First-principles data

(100)-oriented columbite titanium dioxide surface, 9.1 Å thin film | HSEsol | valence band maximum below the vacuum level: 8.90 eV; vs lab value: TiO2 (anatase, I41/amd): ionisation energy = 7.3 eV (valence band maximum relative to vacuum)
(010)-oriented orthorhombic Sc3InAlN5 surface (space group No. 44), 4.5 Å thin film | r²SCAN | valence band maximum below the vacuum level: 4.04 eV
GeSi2C2Sn (space group P3m1), (11-20) surface, 7.0 Å film | GGA-PBEsol | valence band maximum below the vacuum level: 4.43 eV
Mo3SSe5 (space group Cm), sheet, 1 layer | PBE+D3(BJ) (remark: doubtful) | valence band maximum below the vacuum level: 5.26 eV
SnGeHf2O6, 2D sheet | LAK (remark: doubtful) | valence band maximum below the vacuum level: 6.24 eV
(10-10)-oriented wurtzite cadmium telluride surface (space group No. 186), 4.0 Å thin film | RPBE+D3 | valence band maximum below the vacuum level: 5.19 eV; vs lab value: CdTe (F-43m): ionisation energy = 5.78 eV
epsilon-GaTe (space group P-6m2), sheet, 1 layer | HSE06@PBE | valence band maximum below the vacuum level: 5.62 eV; vs lab value: GaTe (C2/m): ionisation energy = 4.95 eV
(11-20)-oriented trigonal ordered Cd0.5Hg0.5S surface (space group No. 156), 8.3 Å thin film | GGA-PBEsol | valence band maximum below the vacuum level: 5.92 eV
(100)-oriented tetragonal Ga3P2As surface (space group No. 119), 7.8 Å thin film | HSE06@PBE | valence band maximum below the vacuum level: 5.57 eV
(0001)-oriented β-silicon nitride surface, 4.4 Å thin film | PBE0@PBE | valence band maximum below the vacuum level: 7.13 eV
(110)-oriented diamond cubic silicon surface, H-terminated 17.4 Å slab | LDA | valence band maximum below the vacuum level: 4.59 eV
BiSbSeTe2, sheet | GGA-PBEsol (remark: doubtful) | valence band maximum below the vacuum level: 4.42 eV